First-principles data

Formula  Case  Functional  Remark  Result
amorphous In-Ga-O with In:Ga = 1:2  O atom (bonded to 1 In and 2 Ga at 1.82 to 2.10 Å), defect-free, melt-quenched sample 5  HSE06 on r2SCAN geometries  such values missed their lab check; a learned potential made the glass  quadrupole coupling C_Q of ¹⁷O 6.34 MHz
amorphous In-Ga-O with In:Ga = 1:1  O atom (bonded to 3 Ga; 3.95 Å from the defect) at an O vacancy holding two H (charge +2; as one H on metal and a hydroxyl; the missing O was bonded to 2 In and 2 Ga; nearest metals Ga at 2.0 Å, In at 2.3 Å, Ga at 2.3 Å, In at 3.0 Å and In at 3.3 Å)  HSE06 on r2SCAN geometries  such values missed their lab check; a learned potential made the glass  quadrupole coupling C_Q of ¹⁷O 5.81 MHz
a-InGaZnO (In:Ga:Zn = 5:1:6)  O atom (bonded to 2 In and 2 Zn; 2.84 Å from the defect) at interstitial H (charge +1; as a hydroxyl; nearest metals Zn at 2.4 Å, In at 2.5 Å, In at 2.6 Å, In at 2.7 Å and In at 3.0 Å)  LAK on r2SCAN geometries  such values missed their lab check; a learned potential made the glass; the structure isn't a minimum in HSE06  quadrupole coupling C_Q of ¹⁷O 1.66 MHz
amorphous In-Zn-O with In:Zn = 5:1  O atom (bonded to 3 In; 3.62 Å from the defect) at two interstitial H from a split H2 (charge 0; as one H on metal and a hydroxyl; the metals nearest to either H are In at 1.8 Å, Zn at 2.3 Å, Zn at 2.4 Å, In at 2.8 Å and In at 2.8 Å)  HSE06 on r2SCAN geometries  such values missed their lab check; a learned potential made the glass  quadrupole coupling C_Q of ¹⁷O -3.66 MHz
amorphous In-Zn oxide (In:Zn = 2:1)  O atom (bonded to 4 In; 3.93 Å from the defect) at an O vacancy holding one H (charge +1; as H on metal; the missing O was bonded to 3 In and 1 Zn; nearest metals Zn at 2.0 Å, In at 2.1 Å, In at 2.2 Å, In at 2.8 Å and In at 3.5 Å)  LAK on r2SCAN geometries  such values missed their lab check; a learned potential made the glass  quadrupole coupling C_Q of ¹⁷O 0.52 MHz
a-InGaZnO4 (cooling rate 3 K/ps)  O atom (bonded to 1 In and 2 Ga; 3.97 Å from the defect) at an O vacancy (charge +2; the missing O was bonded to 1 Ga and 2 Zn; nearest metals Zn at 2.1 Å, Ga at 2.1 Å, Zn at 2.9 Å, In at 2.9 Å and Ga at 3.1 Å)  r2SCAN meta-GGA  such values missed their lab check; a learned potential made the glass; includes a lasting rearrangement of the glass  quadrupole coupling C_Q of ¹⁷O 5.57 MHz; field-gradient asymmetry η 0.28
amorphous In-Ga-O with In:Ga = 2:1  O atom (bonded to 2 In and 1 Ga at 1.84 to 2.18 Å), defect-free, melt-quenched sample 6  r2SCAN meta-GGA  such values missed their lab check; a learned potential made the glass; the sign means little, as η is near 1  quadrupole coupling C_Q of ¹⁷O -3.92 MHz; field-gradient asymmetry η 0.98
amorphous Ga-Zn-O with Ga:Zn = 5:1  O atom (bonded to 2 Ga and 1 Zn; 2.72 Å from the defect) at two interstitial H from a split H2 (charge 0; as one H on metal and a hydroxyl; the metals nearest to either H are Ga at 1.6 Å, Ga at 2.4 Å, Ga at 2.5 Å, Zn at 2.8 Å and Ga at 3.0 Å)  r2SCAN meta-GGA  such values missed their lab check; a learned potential made the glass  quadrupole coupling C_Q of ¹⁷O 5.62 MHz; field-gradient asymmetry η 0.12